First-principles data

According to r2SCAN, Hf$_{6}$BSb$_{2}$ (No. 189) has an interband ε2 (0.5 eV) of 38, an interband ε2 (0.75 eV) of 28, an interband ε2 (1 eV) of 27, an interband ε2 (1.25 eV) of 31, an interband ε2 (1.5 eV) of 34 and an interband ε2 (2 eV) of 24. According to r2SCAN, FeRhAl$_{2}$ (No. 139) has an interband ε2 (3 eV) of 9.9 and an interband ε2 (5 eV) of 8.6. At the r2SCAN level, BaPdZnSi$_{2}$ (No. 119) shows an interband ε2 (0.5 eV) of 36, an interband ε2 (0.75 eV) of 24, an interband ε2 (1 eV) of 14, an interband ε2 (1.25 eV) of 10, an interband ε2 (1.5 eV) of 8.4 and an interband ε2 (2 eV) of 13. According to r2SCAN, NbMoPt$_{14}$ (No. 123) has an interband ε2 (3 eV) of 18 and an interband ε2 (5 eV) of 6.1. According to r2SCAN, Ho$_{2}$Mo$_{2}$C$_{3}$ (No. 12) has an interband ε2 (0.5 eV) of 49, an interband ε2 (0.75 eV) of 37, an interband ε2 (1 eV) of 35, an interband ε2 (1.25 eV) of 30, an interband ε2 (1.5 eV) of 22 and an interband ε2 (2 eV) of 14. According to r2SCAN, LaRhCuSn2 (P21/m) has an interband ε2 (0.5 eV) of 54, an interband ε2 (0.75 eV) of 39, an interband ε2 (1 eV) of 26, an interband ε2 (1.25 eV) of 20, an interband ε2 (1.5 eV) of 17 and an interband ε2 (2 eV) of 11. At the r2SCAN level, YNiCu$_{2}$Zn (No. 44) shows an interband ε2 (3 eV) of 10 and an interband ε2 (5 eV) of 5.1. According to r2SCAN, Sr$_{2}$CaMg$_{2}$ (No. 127) has an interband ε2 (0.5 eV) of 79, an interband ε2 (0.75 eV) of 32, an interband ε2 (1 eV) of 21, an interband ε2 (1.25 eV) of 11, an interband ε2 (1.5 eV) of 6.7 and an interband ε2 (2 eV) of 3.0. At the r2SCAN level, BaPdScS3 (Cmcm) shows an interband ε2 (3 eV) of 6.8 and an interband ε2 (5 eV) of 7.4. At the r2SCAN level, LaPd9Zn3 (C2/m) shows an interband ε2 (0.5 eV) of 76, an interband ε2 (0.75 eV) of 45, an interband ε2 (1 eV) of 31, an interband ε2 (1.25 eV) of 26, an interband ε2 (1.5 eV) of 25 and an interband ε2 (2 eV) of 18. At the r2SCAN level, FeNb$_{3}$S$_{6}$ (No. 182) shows an interband ε2 (3 eV) of 12 and an interband ε2 (5 eV) of 11. At the r2SCAN level, AgZn$_{2}$Al (No. 25) shows an interband ε2 (3 eV) of 11 and an interband ε2 (5 eV) of 2.5.